Simulation summary

1. amorphous InGaZnO4, O atom (bonded to 2 In, 1 Ga and 1 Zn; 3.33 Å from the defect) at interstitial H (charge -1; as a hydroxyl; nearest metals Ga at 2.6 Å, Zn at 2.6 Å, Zn at 2.8 Å, In at 2.9 Å and In at 3.1 Å): r2SCAN meta-GGA (remark: not checked against measurements; a learned potential made the glass; metals trap two of the electrons, and in HSE06 such forms are almost never as stable as charge +1; without the cell's charged background, about 0.2 eV higher per unit of positive charge; with the core hole its sign may differ) initial-state contribution to the O 1s binding energy shift from the average over O atoms in the defect-free film -0.35 eV, change in the atom's initial-state O 1s binding energy on introducing the defect 0.02 eV